Crystal  Space group  Method  Result  expt.
Rb$_2$Ti$_2$O$_5$ (rubidium dititanate)  C2/m  HSE06  calculated band gap 5.4 eV  -
BrCl$_3$LaTl  Pmc2$_1$  r2SCAN+rVV10  formation energy -2.2 eV/atom  -
Cr$_2$SSe  C2  r2SCAN  formation energy -0.8 eV/atom  -
CSi$_3$Zr$_5$  P6$_3$/mcm  a learned potential, at 300 K with vibrations, on a structure that the potential relaxed and DFT didn't  volume at 300 K with vibrations by a learned potential 17.10 Å³ per atom  -
Sr3Al4Ge4  Immm  r2SCAN, for the best-conducting or the mean polarisation  energy of the lowest plasmon for the best-conducting or the mean polarisation 13.28 eV  -
Ir$_2$Li$_5$Sr  P4/mmm  r2SCAN  highest vibration at Γ, without the longitudinal shift 410 cm⁻¹; lowest optical vibration -21 cm⁻¹  -
K2NiF4-type dicalcium germanate  -  r2SCAN  density 4.42 g/cm³; energy above competing phases 99 meV/atom; cohesive energy 5.48 eV/atom  density 4.42 g/cm³ (K2NiF4 type, 298 K, X-ray density, X-ray powder diffraction)
Be$_2$HZr  P$\bar{6}$m2  r2SCAN  formation energy -0.3 eV/atom  -